Simulation summary

r2SCAN+SOC run on titanium rhodium silicide TiRh2Si [No. 139], (100) surface, 3.9 Å slab finished: density of electronic states g(E) within roughly 0.2 eV on either side of the Fermi level = 0.850 states/eV per atom
GGA-PBEsol run on Ca3RhCu intermetallic [No. 59] (remark: doubtful) finished: density of electronic states g(E) within roughly 0.2 eV on either side of the Fermi level = 0.558 states/eV per atom
HSEsol run on Ti3Ru intermetallic [No. 71], (010) surface, 6.7 Å slab finished: density of electronic states g(E) within roughly 0.2 eV on either side of the Fermi level = 0.839 states/eV per atom
HSE run on MnFe intermetallic [No. 164] finished: density of electronic states g(E) within roughly 0.2 eV on either side of the Fermi level = 0.784 states/eV per atom, avg. Fermi velocity v_F = 4.378 10⁵ m/s
vdW-DF run on AgZn4 intermetallic [No. 139], (101) surface, 8.2 Å slab finished: density of electronic states g(E) within roughly 0.2 eV on either side of the Fermi level = 0.369 states/eV per atom
r²SCAN run on CaMg5Y4 intermetallic [No. 123], (110) surface, 10.7 Å slab finished: density of electronic states g(E) within roughly 0.2 eV on either side of the Fermi level = 1.078 states/eV per atom
GGA-PBEsol run on Hf4AuGeN2 [No. 187], (11-20) surface, 4.8 Å slab finished: density of electronic states g(E) within roughly 0.2 eV on either side of the Fermi level = 0.675 states/eV per atom
optB88-vdW run on ScHfZnIn intermetallic [No. 99], (110) surface, 4.5 Å slab finished: density of electronic states g(E) within roughly 0.2 eV on either side of the Fermi level = 1.516 states/eV per atom
r²SCAN run on AuCu intermetallic [No. 221], (110) surface, 6.5 Å slab (remark: doubtful) finished: density of electronic states g(E) within roughly 0.2 eV on either side of the Fermi level = 0.292 states/eV per atom
GGA-PBEsol run on BaFe2H6, (10-11) film, about 9 Å thick (on the ordered crystal's own axes), with Cl for the outermost H (remark: doubtful: the cells may differ in a second way, such as a distortion that only some of them made, so their differences needn't come from the stated change) finished: density of electronic states g(E) within roughly 0.2 eV on either side of the Fermi level = 0.433 states/eV per atom, spin polarization near the Fermi level = -64.89 %, maximum spin magnetic moment on a single atom = 2.278 μB
r²SCAN run on PdZnIn4 intermetallic [No. 123], (101) surface, 7.4 Å slab finished: density of electronic states g(E) within roughly 0.2 eV on either side of the Fermi level = 0.465 states/eV per atom
r2SCAN+D3(BJ) run on lanthanum zinc nitride La3ZnN [No. 167], (11-20) surface, 3.5 Å slab finished: density of electronic states g(E) within roughly 0.2 eV on either side of the Fermi level = 0.805 states/eV per atom
LDA run on TiPdCuIn intermetallic [No. 216] finished: density of electronic states g(E) within roughly 0.2 eV on either side of the Fermi level = 0.515 states/eV per atom, avg. Fermi velocity v_F = 3.274 10⁵ m/s
WC run on Ca2AgIn intermetallic [No. 51], (001) surface, 10.5 Å slab (remark: doubtful) finished: density of electronic states g(E) within roughly 0.2 eV on either side of the Fermi level = 0.798 states/eV per atom
r²SCAN run on La2CuSn6 [Amm2], (010) surface, 6.7 Å film (remark: doubtful) finished: density of electronic states g(E) within roughly 0.2 eV on either side of the Fermi level = 0.477 states/eV per atom
GGA-PBEsol run on Zr4GeC2As [No. 187], (11-20) surface, 5.0 Å slab finished: density of electronic states g(E) within roughly 0.2 eV on either side of the Fermi level = 0.497 states/eV per atom